Sc$_2$SbAsO$_6$ in R3m, -0.8% biaxial strain in the (10-10) plane; r2SCAN; V/N 14.5 Å³/atom